We ran PBE on Mg2Tb3Nd5Ni2 (space group F-43m, no. 216) and found that its V/N is 27.9 Å3/atom. We ran r2SCAN on hexagonal close-packed Mg (+2% biaxial strain in the (0001) plane) and found that its minimum optical phonon frequency ω_min at the Γ point (imaginary modes negative) is 139.2 cm^-1. We ran r2SCAN on Pb2ZrHfO6 (space group Pmm2, no. 25) (-1% biaxial strain in the (001) plane) and found that its a is 4.083 Å, its b lattice parameter is 8.170 Å, its c-axis length is 4.275 Å, its ρ is 9.084 g/cm^3, its average nearest-neighbor distance is 2.125 Å and its shortest bond length from Zr to its first coordination sphere is 1.975 Å. When Heusler MnCo2Ge is calculated with r2SCAN, the minimum optical phonon frequency ω_min at the Γ point (imaginary modes negative) is 222.1 cm^-1. When γ-Ge3N4 is calculated with PBEsol (remark: doubtful: it includes the strain energy of another functional's geometry), the E_f is -0.14 eV per atom. As measured, Ge3N4 (phase not stated) has a formation enthalpy of -15.1 kcal/mol (298 K). When a free-standing 2D crystal of Nb4SiSe4 (on the lattice of Nb4SiTe4) is calculated with PBEsol, the average nearest-neighbor distance is 2.584 Å, the separation of the outermost nuclei along the surface normal is 6.798 Å and the average Se-site bond length (4 nearest neighbors) is 2.700 Å. When MgZnO2 (space group Pmn21, no. 31) (+0.8% biaxial strain in the (001) plane) is calculated with PBE, the ε_s is 7.9. When PbZrO3 (space group Amm2, no. 38) (-2.4% uniaxial strain along [100], other dimensions held) is calculated with PBE, the electron effective mass m* is 0.35 m₀.